First-principles data

PBEsol run on orthorhombic MnFe2PtCo2 [Cmmm] finished: E_form = -0.02 eV/atom
SCAN run on Ni3Ag [Pm-3m] finished: spin polarisation near the Fermi level = -72.11 %, largest local spin magnetic moment μ_spin = 0.727 μB
BLYP run on orthorhombic La2AuCu [Pmc2_1] finished: electronic density of states near the Fermi level (within about 0.2 eV) = 0.795 states/eV per atom
TASK run on orthorhombic CTe2 [Pbcn] (remark: doubtful) finished: directionally averaged hole effective mass (harmonic mean) = 0.572 m0
SevenNet-l3i5 (machine-learned potential) run on tetragonal PuB6 [P4/mmm] finished: bulk elastic modulus = 202 GPa
r²SCANh run on triclinic Hf2ZrSnS8 [P1], at 0.5 GPa finished: computed energy band gap = 1.46 eV
HSE06 run on tetragonal Ba2CoPtN [P4/mmm] (remark: not the ground state; doubtful) finished: computed energy band gap = 0.00 eV
MACE-MPA-0 (machine-learned potential) run on orthorhombic CsRbCu4As2 [Pmm2] finished: mean atomic volume = 24.9 Å^3/atom
PET-OMat-S (machine-learned potential) run on orthorhombic Pt2CuSi [Fmmm] (remark: without LO-TO splitting) finished: top zone-centre optical mode = 316 cm^-1
HSE06 run on BiPb2TaO6 [I4/m] (remark: doubtful: it includes the strain energy of another functional's geometry) finished: E_form = -1.70 eV/atom
HSE06+D3(BJ) run on triclinic C6H14N4O4Te2 [P-1], at 0.5 GPa finished: computed minimum vertical band gap = 2.673 eV
TASK run on hexagonal ZnSe [P6_3mc], -2.4% uniaxial deformation along [11-20] finished: computed minimum vertical band gap = 2.868 eV [lab value: unstrained ZnSe (zincblende, F-43m): band gap = 2.7 eV (298 K)]